Computed values

[DFT-HSE06] N dangling bond (backed by two Si) with added H near the interface of SiO2 on Si3N4, distance from interface 2 into the amorphous Si3N4: 6.6 Å (remark: one site in one model; the glass itself may hold the carrier; a lower structure may be missing; this method missed its lab check): defect level (+1/0) above EV of a-Si3N4 = 0.08 eV